La₂FeAlO₆ [P4/mmm, tetragonal], under 8 GPa pressure by DFT (PBEsol) (remark: doubtful) → net magnetic moment μ 0.24 μB per atom
Co₅Al₂Cu [P3m1, trigonal] by PET-OMat-S (machine-learned potential) → elastic tensor component C44 77.49 GPa, ν_H 0.282, polycrystalline longitudinal sound velocity 5.966 km s⁻¹, v_t (polycrystal) 3.287 km s⁻¹, θ_D^el 479.6 K
perovskite BaZrS3 [Pnma], +3% biaxial strain in the (100) plane by r2SCAN meta-GGA (remark: without LO-TO splitting) → highest Γ-point phonon frequency 362 1/cm
WMoSe₂Te₂ [P3m1, trigonal], under biaxial strain of +1.5% in the (0001) plane by PBE+D3(BJ) → calculated minimum vertical band gap 1.054 eV